DFT results

- Ca6Sc2N2Bi3Sb in C2: optB88-vdW density of states within about 0.4 eV of the Fermi level 0.093 states/eV per atom
- Nb4InGaC2 in #187, neutral V_In, 32 atoms/cell: DFT (PBEsol) density of states within about 0.4 eV of the Fermi level 0.457 states/eV per atom
- SrIn4Ga3 in P4/mmm, neutral Sr vacancy, 32-atom cell: DFT (PBEsol) density of states within about 0.4 eV of the Fermi level 0.344 states/eV per atom
- Ti10PtSb5 in I422: OFR2 density of states within about 0.4 eV of the Fermi level 0.898 states/eV per atom
- Ti4C3As in #194, B_C (site 1 of 2), 5.56% B-doped: DFT (PBEsol) density of states within about 0.4 eV of the Fermi level 0.359 states/eV per atom
- La2Ir4ZnGe3 in #115, neutral Ge_Ir (site 1 of 3), 30 atoms/cell: HSE06 hybrid DFT density of states within about 0.4 eV of the Fermi level 0.454 states/eV per atom
- Ca4Cu in #2, neutral B_i, 30 atoms/cell: HSE06 hybrid DFT density of states within about 0.4 eV of the Fermi level 0.727 states/eV per atom
- Ag6SnSb in #123, Ga_Sn, 1 in every 4 substituted: BEEF-vdW density of states within about 0.4 eV of the Fermi level 0.287 states/eV per atom
- FeIrPt6 in #12, Mn_Fe, 1 in every 4 substituted: HISS density of states within about 0.4 eV of the Fermi level 0.425 states/eV per atom, spin polarisation near the Fermi level -2.60 %, net spin moment of the cell 22.76 μB, largest spin moment on one atom 4.357 μB
- Zr5C2N3 in #139, neutral V_N (site 2 of 2), 50 atoms/cell: DFT (PBEsol) density of states within about 0.4 eV of the Fermi level 0.283 states/eV per atom
- TaNb15 in Cmmm, neutral Nb vacancy (site 3 of 7), 32-atom cell: DFT (PBEsol) density of states within about 0.4 eV of the Fermi level 1.344 states/eV per atom
- MgSc3Ru2Ir2Zn4 in #8: DFT (PBEsol) density of states within about 0.4 eV of the Fermi level 0.468 states/eV per atom, energy of mixing from Mg2RuIrZn2 and Sc2RuIrZn2 in the Amm2 structure -26.92 meV/atom
- KTlTe5 in #8, neutral V_K, 28 atoms/cell: DFT (PBEsol) density of states within about 0.4 eV of the Fermi level 0.397 states/eV per atom
- La2PtAl3 in #166: HSE06 hybrid DFT density of states within about 0.4 eV of the Fermi level 0.471 states/eV per atom
- Ge3Si2C in P3m1, neutral Ge vacancy (next to 3 Ge and 1 Si), 24-atom cell: DFT (PBEsol) (remark: doubtful) density of states within about 0.4 eV of the Fermi level 0.256 states/eV per atom
- La3Ni2O6 in I4/mmm: r2SCAN+rVV10 density of states within about 0.4 eV of the Fermi level 0.194 states/eV per atom